Calculated properties

optB88-vdW//rev-vdW-DF2 run on CH2NH(ads) → CHNH(ads) + H(ads) on Al-terminated Ni2Al3(10-11) (remark: the same calculation in rev-vdW-DF2 missed its lab check) finished: activation barrier from the adsorbed reactant = 0.77 eV, energy of the transition state relative to the gas-phase reactant = -1.91 eV
r2SCAN run on amorphous In-Zn oxide (In:Zn = 2:1), O atom (bonded to 3 In and 1 Zn; to 2 In and 1 Zn without the defect; 2.91 Å from the defect) at an O vacancy holding two H (charge 0; as two H on metals; the missing O was bonded to 4 In; nearest metals In at 1.7 Å, In at 2.4 Å, In at 2.4 Å, In at 2.8 Å and Zn at 3.7 Å) (remark: such values missed their lab check; a learned potential made the glass; includes a lasting rearrangement of the glass) finished: quadrupole coupling C_Q of ¹⁷O = -2.21 MHz, field-gradient asymmetry η = 0.73
HSE06 on r2SCAN+rVV10 geometries run on rock salt Al0.75Sc0.25N with C on 4.17% of the anion sites and O on 4.17% of the anion sites, zero external stress, random alloy modelled by one Al36Sc12C2N44O2 SQS (remark: this method missed its lab check) finished: calculated band gap (counting any defect levels) = 2.82 eV
r2SCAN run on Ru2Al3 in I4/mmm, Rh migration by the vacancy mechanism, starting from Rh on Al's site and a vacancy of Al, whose lowest pair has Rh moved to Ru's site finished: Bader charge of Rh (at the transition state) = -1.58 e, magnetic moment of Rh (at the transition state) = 0 μB, relaxation volume (at the transition state) = -5.5 Å³, shortest Rh-Al distance (at the transition state) = 2.47 Å, shortest Rh-Ru distance (at the transition state) = 2.61 Å